Calculated properties

Crystal  Symmetry  System  Functional  Remark  Result
gaseous CClBr3  -  name: tribromochloromethane  binary-encounter-Bethe (BEB) theory on Hartree-Fock orbitals with an ωB97M-V threshold  this method missed its lab check  maximum total electron ionization cross section σ_max 15.9 Å²
perovskite CaTiO3 with 1 Ca replaced by Ba and 1 Ti by Hf in a supercell of 8 formula units  -  one SQS realization, zero-stress geometry, s.g. P1, a ≤ b ≤ c in pseudocubic notation  r2SCAN+rVV10  not checked against measurements  lattice parameter a 3.849 angstrom; lattice constant b 3.885 angstrom; lattice constant c 3.887 angstrom; V_f.u. 58.11 Å3
Ta4N5  I4/m  F trapped at a vacancy of N, the lowest of the inequivalent N sites, F next to 4 Ta and 12 N  r²SCAN  -  net Bader charge of fluorine -0.83 e; F Bader volume 12.0 Å3
gas-phase oxidative addition WCp2 + H2S → WHCp2(SH)  -  -  r2SCAN-D4//ωB97X-D3(BJ)  the same calculation in ωB97M-V missed its lab check on activation energies; part of the path wasn't followed, so the barrier may be higher; strong spin-orbit coupling is left out  enthalpic barrier at 298 K from infinitely separated reactants along the triplet reaction path 8.2 kJ/mol